| Formula | Symmetry | Functional | avg. Im ε_inter for λ from 800 to 2500 nm |
|---|---|---|---|
| Pd₅Ge | C2/m | DFT-r2SCAN | 39 |